Computed values

r²SCAN+rVV10 run on monoclinic C9H4N3OSTl (P21/c) finished: field gradient Vzz (S) = 16.8 ×10²¹ V/m², field gradient's asymmetry (S) = 0.84, quadrupole coupling size (S) = 28.2 MHz, highest NQR line (S) = 15.7 MHz
r2SCAN run on trigonal RbAgCrO4 (P31c) finished: field gradient Vzz (Rb) = -5.17 ×10²¹ V/m², field gradient's asymmetry (Rb) = 0.00, quadrupole coupling size (Rb) = 16.7 MHz, highest NQR line (Rb) = 8.35 MHz, field gradient Vzz (Ag) = 7.32 ×10²¹ V/m², field gradient's asymmetry (Ag) = 0.00